Simulation summary

Crystal & Symmetry & System & Functional & Remark & (0/-) defect level above the top of the valence band [eV] & (0/-) defect level below the bottom of the conduction band [eV] \\
\hline
4H-SiC & P63mc & Cl on C's site next to interstitial C, on the hexagonal site of C, net spin 1 μB at charge 0 and 0 μB at charge -1 & HSE06 & it has rearranged away from the named sites & 2.91 & 0.23 \\